formula & symmetry & functional & m$_e$* [m0] \\
\hline
TlWF6 & P-1 & r2SCAN+U & 13.00 \\
Pa$_2$PuO$_7$ & R$\bar{3}$m & r2SCAN & 7.00 \\
antiperovskite Sr$_3$PN & Pm$\bar{3}$m & r2SCAN+rVV10 & 0.37 \\
CuIn5Te8 & P-42m & r2SCAN+rVV10 & 0.14 \\
Na$_6$Hf$_2$O$_7$ & P$\bar{1}$ & r2SCAN & 0.62 \\
NaTlTiCl$_6$ & P312 & r2SCAN+rVV10 & 4.00 \\
La2ZnS4 & P21/m & r2SCAN & 0.48 \\
CaMg$_{30}$TiO$_{32}$ & P4/mmm & r2SCAN+U & 0.37 \\